## MgZn2O3 (Cm), +2% biaxial strain in the (001) plane
rigid-ion Morse (force field) results
energy relative to the unstrained cell: 4.023 meV/atom
mean in-plane stress, positive in tension: 2.453 GPa